Simulation summary

* InSn₂I₅ [#140]: GLLB-SC computed difference between the direct and fundamental band gaps (GLLB-SC) 0.15 eV
* Ca₅Ga₂As₆ [#55]: GLLB-SC computed difference between the direct and fundamental band gaps (GLLB-SC) 0.00 eV
* Pd₂PtS₆ [#14]: GLLB-SC computed difference between the direct and fundamental band gaps (GLLB-SC) 0.62 eV